rVV10 predicts that a sheet of CdSn2S3 (Imm2) (1 layer) has a cleavage energy of 0.52 J m-2.
r2SCAN+rVV10 predicts that a sheet of SnPtSe4 (C2/m) (2 layers) has a cleavage energy of 0.30 J m-2.